Simulation summary

GGA-PBEsol gives the (110) surface of CrPd4 (I4/m) (4.3 Å film) (remark: not the ground state) a computed E_gap of 0.0 eV.

HSE predicts that AgCuO4Sc2 (P2/m) has a computed E_gap of 3.5 eV.

HSE gives CdSb2Sr2 (Cmc21) a computed E_gap of 1.2 eV.

HISS+SOC gives a slab model of the (010) surface of MgPPd3 (about 8 Å thick, orientation given in the ordered crystal's axes, with zinc in place of the outermost magnesium) a computed E_gap of 0.0 eV.

r²SCAN gives H4N2Sr (001) (I41/amd) (t_film = 5.5 Å) a computed E_gap of 2.7 eV.

GGA-PBEsol predicts that InKS (001) (Cmcm) (t_film = 15.0 Å) has a computed E_gap of 0.7 eV.

HSE predicts that IrNi5 (010) (Cm) (t_film = 3.8 Å) has a computed E_gap of 0.0 eV.

HSE gives the (11-20) surface of ZnSiO3 (R3m) (9.4 Å film) a computed E_gap of 4.6 eV.